DFT results

r2SCAN run on alpha-quartz SiO2 (space group P3221), interstitial Ir, net spin 0 μB at charge -1 and 1 μB at charge -2, in a metastable form at charge -2 (remark: one vibration describes it poorly; one charge would lose its carrier to a band; from an extrapolated curve; such barriers missed their lab check, and real ones can be far lower) finished: Marcus barrier for electron capture in charge state -1 = 0.67 eV
r2SCAN run on InGaZnO4 (space group P2/m), Co on Ga's site, with its cations ordered, net spin 3 μB at charge +1 and 4 μB at charge 0 (remark: the spin is unsure; a lower electronic state was found; from an extrapolated curve; such barriers missed their lab check, and real ones can be far lower) finished: Marcus barrier for electron capture in charge state +1 = 0.20 eV, Marcus barrier for valence-band hole capture by the 0 charge state = 0.09 eV
HSE06 run on monoclinic ZrO2 (space group P21/c), Ru on Zr's site, net spin 2 μB at charge +2 and 3 μB at charge +1 (remark: the spin is unsure; a lower electronic state was found; from an extrapolated curve; such barriers missed their lab check, and real ones can be far lower) finished: Marcus barrier for electron capture in charge state +2 = 2.31 eV
r2SCAN run on wurtzite GaN (space group #186), O in an interstitial position, total magnetic moment 1 μB for q = +1 and 0 μB for q = 0 (remark: the same atoms are lower as another defect; other motions may carry the capture; from an extrapolated curve; such barriers missed their lab check, and real ones can be far lower) finished: Marcus barrier for electron capture in charge state +1 = 0.15 eV
DD-r2SCAN run on monoclinic HfO₂ (space group #14), defect pair of a Nb-on-Hf substitution and an O-site vacancy, at the O site with 4 Hf neighbors (average distance 2.20 Å), spin moment 1 μB in the -2 charge state and 2 μB in the -3 charge state, with the -3 charge state in a metastable structure (remark: from an extrapolated curve; such barriers missed their lab check, and real ones can be far lower) finished: Marcus barrier for electron capture in charge state -2 = 0.07 eV
HISS run on beta-Si₃N₄, N-site vacancy, at the N site with 3 Si neighbors (average distance 1.74 Å), spin moment 0 μB in the -1 charge state and 1 μB in the -2 charge state, with the -2 charge state in a metastable structure (remark: such barriers missed their lab check, and real ones can be far lower) finished: Marcus barrier for electron capture in charge state -1 = 0.00 eV
DD-r2SCAN run on diamond cubic Si (space group Fd-3m), interstitial As, net spin 1 μB at charge 0 and 0 μB at charge -1 (remark: other motions may carry the capture; one vibration describes it poorly; such barriers missed their lab check, and real ones can be far lower) finished: Marcus barrier for electron capture in charge state 0 = 0.14 eV, Marcus barrier for valence-band hole capture by the -1 charge state = 0.85 eV
HISS run on diamond-cubic Ge (space group #227), Ni substitutional, total magnetic moment 2 μB for q = 0 and 1 μB for q = -1 (remark: the spin is unsure; from an extrapolated curve; such barriers missed their lab check, and real ones can be far lower) finished: Marcus barrier for electron capture in charge state 0 = 1.65 eV, ΔEb for hole capture, q = -1 (classical, from potential energy curves along the configuration coordinate) = 0.00 eV, Marcus barrier for valence-band hole capture by the -1 charge state = 0.00 eV
r2SCAN run on 4H-SiC, Sc-on-Si substitution, Si_k site, net magnetic moment 1 μB when the charge is 0 and 0 μB when it is -1 (remark: such barriers missed their lab check, and real ones can be far lower) finished: Marcus barrier for valence-band hole capture by the -1 charge state = 0.00 eV
DD-r2SCAN run on beta-Ga₂O₃, Ga-site vacancy, at the Ga site with 4 O neighbors (average distance 1.84 Å), spin moment 2 μB in the +1 charge state and 1 μB in the 0 charge state (remark: the same atoms are lower as another defect; one charge is never the lowest (negative U); such barriers missed their lab check, and real ones can be far lower) finished: Marcus barrier for electron capture in charge state +1 = 0.42 eV
HISS run on ordered Hf₀.₅Zr₀.₅O₂ (space group #7), Co-on-Hf substitution, net magnetization 2 μB (q = +1), 3 μB (q = 0), metastable geometry for q = 0 (remark: the same atoms are lower as another defect; a lower electronic state was found; the host also self-traps holes; such barriers missed their lab check, and real ones can be far lower) finished: Marcus barrier for valence-band hole capture by the 0 charge state = 0.00 eV
DD-r2SCAN run on wurtzite AlN (space group #186), C-on-N substitution, total magnetic moment 1 μB for q = 0 and 0 μB for q = -1 (remark: this level is far from its measurements; such barriers missed their lab check, and real ones can be far lower) finished: Marcus barrier for valence-band hole capture by the -1 charge state = 0.58 eV
DD-r2SCAN run on zinc blende Si₀.₅Ge₀.₅, Nb-on-Si substitution, ordered alloy, total magnetic moment 1 μB for q = 0 and 2 μB for q = -1 (remark: such barriers missed their lab check, and real ones can be far lower) finished: Marcus barrier for valence-band hole capture by the -1 charge state = 1.06 eV
HISS run on α-Al₂O₃ (space group #167), P-on-O substitution, net magnetization 1 μB (q = +2), 0 μB (q = +1), metastable geometry for q = +1 (remark: one charge is never the lowest (negative U); such barriers missed their lab check, and real ones can be far lower) finished: Marcus barrier for valence-band hole capture by the +1 charge state = 0.51 eV
DD-r2SCAN run on ZB InP, Ga-on-P substitution, total magnetic moment 3 μB for q = +1 and 2 μB for q = 0 (remark: the same atoms are lower as another defect; the spin is unsure; such barriers missed their lab check, and real ones can be far lower) finished: Marcus barrier for electron capture in charge state +1 = 0.50 eV, ΔEb for hole capture, q = 0 (classical, from potential energy curves along the configuration coordinate) = 0.06 eV, Marcus barrier for valence-band hole capture by the 0 charge state = 0.03 eV
HISS run on C (space group Fd-3m), Fe on C's site, net spin 1 μB at charge +1 and 0 μB at charge 0 (remark: such barriers missed their lab check, and real ones can be far lower) finished: Marcus barrier for valence-band hole capture by the 0 charge state = 1.23 eV
HSE06 run on zinc blende GaAs (space group #216), Ir in an interstitial position, net magnetization 2 μB (q = +1), 1 μB (q = 0), metastable geometry for q = +1 (remark: the spin is unsure; other motions may carry the capture; such barriers missed their lab check, and real ones can be far lower) finished: Marcus barrier for electron capture in charge state +1 = 0.45 eV